Computed values

## SrTl on top of HfO2
r²SCAN results
remark: a learned potential made the glass; this method failed a lab check: effective work function on HfO₂
effective work function: 3.324 eV

## crystalline TiN on top of Al2O3, with 2 interfacial O atoms per nm²
r²SCAN results
remark: a learned potential made the glass; this method failed its lab check
effective work function: 4.698 eV

## crystalline Mo3Ru on amorphous HfO2 with 2 O/nm² between them
r²SCAN results
remark: a learned potential made the glass; this method failed its lab check
effective work function: 4.426 eV

## crystalline Ti3WN4 on top of Al2O3, with 7 interfacial O atoms per nm²
r²SCAN results
remark: a learned potential made the glass; this method failed its lab check
effective work function: 5.821 eV

## MoPd on amorphous HfO2
r²SCAN results
remark: a learned potential made the glass; this method failed a lab check: effective work function on HfO₂
effective work function: 4.317 eV

## crystalline HfTi on amorphous Al2O3 with 4.5 O/nm² between them
r²SCAN results
remark: a learned potential made the glass; this method failed its lab check
effective work function: 3.411 eV

## largely disordered Ru3Lu on top of ZrO2, with 4.5 interfacial O atoms per nm²
r²SCAN results
remark: a learned potential made the glass; this method failed its lab check
effective work function: 4.079 eV

## crystalline HfTaN2 on amorphous Al2O3
r²SCAN results
remark: a learned potential made the glass; this method failed its lab check
effective work function: 4.569 eV

## crystalline Ti3ScC4 on amorphous HfO2
r²SCAN results
remark: a learned potential made the glass; this method failed its lab check
effective work function: 3.508 eV

## crystalline V3Al on top of HfO2, with 7 interfacial O atoms per nm²
r²SCAN results
remark: a learned potential made the glass; this method failed its lab check
effective work function: 4.084 eV

## BeHf on top of HfO2
r²SCAN results
remark: a learned potential made the glass; this method failed a lab check: effective work function on HfO₂
effective work function: 3.513 eV

## largely disordered HfNi on top of ZrO2, with 4.5 interfacial O atoms per nm²
r²SCAN results
remark: a learned potential made the glass; this method failed its lab check
effective work function: 3.568 eV

## largely disordered TlZr on amorphous HfO2 with 7 O/nm² between them
r²SCAN results
remark: a learned potential made the glass; this method failed its lab check
effective work function: 3.836 eV

## IrTa on top of ZrO2
r²SCAN results
remark: a learned potential made the glass; this method failed a lab check: effective work function on HfO₂
effective work function: 4.104 eV

## Ru3Cu on amorphous Al2O3
r²SCAN results
remark: a learned potential made the glass; this method failed a lab check: effective work function on HfO₂
effective work function: 4.431 eV

## largely disordered PbRu on top of HfO2, with 7 interfacial O atoms per nm²
r²SCAN results
remark: a learned potential made the glass; this method failed its lab check
effective work function: 4.883 eV

## Tl3Ca on top of Al2O3
r²SCAN results
remark: a learned potential made the glass; this method failed a lab check: effective work function on HfO₂
effective work function: 3.423 eV

## crystalline HfLu on amorphous ZrO2
r²SCAN results
remark: a learned potential made the glass; this method failed its lab check
effective work function: 3.388 eV

## crystalline V3Mo on top of ZrO2, with 4.5 interfacial O atoms per nm²
r²SCAN results
remark: a learned potential made the glass; this method failed its lab check
effective work function: 3.846 eV

## crystalline HfWN2 on amorphous HfSiO4 with 4.5 O/nm² between them
r²SCAN results
remark: a learned potential made the glass; this method failed its lab check
effective work function: 4.425 eV

## crystalline Ir3Mo on top of HfSiO4, with 7 interfacial O atoms per nm²
r²SCAN results
remark: a learned potential made the glass; this method failed its lab check
effective work function: 5.810 eV

## Zr3Ta on amorphous HfO2
r²SCAN results
remark: a learned potential made the glass; this method failed a lab check: effective work function on HfO₂
effective work function: 3.473 eV

## AlSc on top of Al2O3
r²SCAN results
remark: a learned potential made the glass; this method failed a lab check: effective work function on HfO₂
effective work function: 3.530 eV

## crystalline IrRu on amorphous HfSiO4
r²SCAN results
remark: a learned potential made the glass; this method failed its lab check
effective work function: 5.166 eV